Simulation summary

Task: estimate the DFT (PBEsol) result for Cr₄V₃ in R3m, #160.
Answer: density of states N(E) averaged over approximately EF ± 0.2 eV 0.671 states/eV per atom, shear modulus (VRH average) 87.44 GPa, modulus of elasticity (Hill average) 234.5 GPa, C11 349.5 GPa, C12 179.3 GPa and C13 205.9 GPa

Task: estimate the vdW-DF result for a neutral In-on-Al antisite defect (site 2 of 2) in Al₂InSc₄N₇ in Cm, #8 (pure-element reservoirs, 42-atom supercell) (remark: doubtful: it includes the strain energy of another functional's geometry).
Answer: energy of formation 4.01 eV

Q: What does r2SCAN meta-GGA give for neutral interstitial Rb in NiRb₃F₇ in P4/mbm, #127 (cell size N_atoms = 44)?
A: The net μ_spin per cell is 1 Bohr magnetons and the largest atomic spin magnetic moment is 0.420 Bohr magnetons.

Q: What does r2SCAN meta-GGA give for Fe-site Ni in FeRbS₂ in Immm, #71 (1-in-8 replacement)?
A: The net μ_spin per cell is 2 Bohr magnetons and the largest atomic spin magnetic moment is 3.320 Bohr magnetons.

Q: What does AM05 give for trichromium silicide in Pm3̄n, #223?
A: The density of states N(E) averaged over approximately EF ± 0.4 eV is 0.696 states/eV per atom.

Q: What does DFT (PBEsol) give for zinc-blende boron arsenide?
A: The computed largest Eg near the Fermi energy is 1.076 eV and the computed E_LUMO − E_HOMO is 1.076 eV.
When BAs (F-43m) is measured, the band gap is 1.8 eV (approximate value).

Q: What does DFT (PBEsol) give for GdSeO3Cl in Pnma?
A: The lattice constant a is 7.224 Å, the b is 7.018 Å and the cell length c is 8.861 Å.

Q: What does r2SCAN+D3(BJ)-ATM give for silver indium telluride(010) in Pna2₁, #33 (slab thickness = 9.1 Å)?
A: The electron affinity χ is 3.89 eV.

Q: What does AM05 give for PdCo₅(110) in P4/mmm, #123 (slab thickness = 7.2 Å)?
A: The workfunction is 4.50 eV.

Q: What does DFT (PBEsol) give for CrMn₂GeN(100) in I4/mcm, #140 (slab thickness = 5.2 Å)?
A: The density of states N(E) averaged over approximately EF ± 0.2 eV is 0.872 states/eV per atom, the degree of spin polarisation around EF is 44.31 % and the largest atomic spin magnetic moment is 2.598 Bohr magnetons.

Task: estimate the r2SCAN meta-GGA result for ZnTi₆Te₂ in P6̄2m, #189.
Answer: lattice constant a 7.077 Å and cell length c 3.720 Å

Task: estimate the r2SCAN+D3(BJ) result for a sheet of CuAsF₅ in C2/c, #15 (2-layer stack) (remark: not the ground state).
Answer: directionally averaged hole effective mass (harmonic mean) 1.441 m₀ and largest atomic spin magnetic moment 0.785 Bohr magnetons

Q: What does optPBE-vdW give for Na₅BrI₄(001) in I4/mmm, #139 (slab thickness = 15.8 Å)?
A: The computed energy band gap is 3.69 eV.

Task: estimate the MGGAC result for CdSbSe₂I(100) in C2/m, #12 (slab thickness = 13.5 Å).
Answer: computed energy band gap 1.11 eV

Q: What does DFT-LDA give for FeHf₄Si(110) in P4/mcc, #124 (slab thickness = 9.0 Å) (remark: doubtful: it includes the strain energy of another functional's geometry)?
A: The surface energy is 2.19 J/m2.

Q: What does HSE06@PBE give for AlGa₂PAs₂(010) in Imm2, #44 (slab thickness = 5.9 Å)?
A: The electron affinity χ is 4.70 eV.

Q: What does r2SCAN+D3(BJ) give for a neutral Al-on-As antisite in Al4AsSb3 in P3m1 (72-atom cell) (remark: doubtful: the moment doesn't fit the electron count, so bands are partly filled on this k-mesh)?
A: The net μ_spin per cell is 1.5 Bohr magnetons and the largest atomic spin magnetic moment is 0.234 Bohr magnetons.

Task: estimate the EAM (force field) result for CuNiCo₂(112̄0) in P3m1, #156 (slab thickness = 4.9 Å).
Answer: surface energy 2.05 J/m2

Q: What does vdW-DF3-opt2 give for BiSc₄SbS₂ in C2/c, #15?
A: The density of states N(E) averaged over approximately EF ± 0.4 eV is 0.529 states/eV per atom and the excess enthalpy over a mechanical mixture of Pmmn Sc₂SbS and Pmmn Sc₂BiS is 2.239 meV atom⁻¹.

Q: What does r2SCAN meta-GGA give for Sn₂Ta(100) in Fddd, #70 (slab thickness = 4.2 Å)?
A: The ⟨dNN⟩ is 2.747 Å, the extent of the slab's atomic coordinates along the surface normal is 3.259 Å and the minimum atomic pair distance r_min is 2.659 Å.

Task: estimate the DFT (PBEsol) result for a neutral Hf-on-Ti antisite defect in RhMnTiHf in P4mm, #99 (pure-element reservoirs, 32-atom supercell).
Answer: energy of formation 0.16 eV

Task: estimate the r2SCAN+rVV10 result for a sheet of Pt₂SSe₃ in Pm, #6 (2-layer stack) (remark: doubtful).
Answer: ionization potential (IP) 5.68 eV

Q: What does HSE06 hybrid DFT give for bismuth niobate(110) in Cmc2₁, #36 (slab thickness = 7.6 Å) (remark: doubtful)?
A: The electron affinity χ is 3.79 eV.

Q: What does HSE06 hybrid DFT give for AgP₃O₈ in C2/m, #12?
A: The computed direct band gap is 5.155 eV.